The complex formed by a lithium-for-gallium substitution and a manganese-for-gallium substitution in wurtzite GaN (charge 0, spin 1, about Cs symmetry, nucleus: Ga with 4 N at 1.92 to 2.00 Å, 3.18 Å from the atom with the most spin, mean of 2 alike) was studied in DD-PBE0 on HSE06 geometries, where its ⁶⁹Ga nuclear quadrupole coupling eQV_zz/h equals 25.5 MHz and its ∫(ρ↑ − ρ↓) dV over the atom's Voronoi cell equals 0.011 electrons. Within PBEsol on HSE06 geometries, Al on Ga's site next to Zn on Ga's site in β-Ga2O3 in C2/m (charge 0, spin 1/2, on the Ga site with 4 O at a mean 1.84 Å and the Ga site with 6 O at a mean 2.00 Å, about C1 symmetry, nucleus: Ga with 4 O at 1.83 to 1.87 Å, 3.26 Å from the atom with the most spin) is found to have a ⁶⁹Ga nuclear quadrupole coupling eQV_zz/h of 18.5 MHz and a ∫(ρ↑ − ρ↓) dV over the atom's Voronoi cell of -0.001 electrons.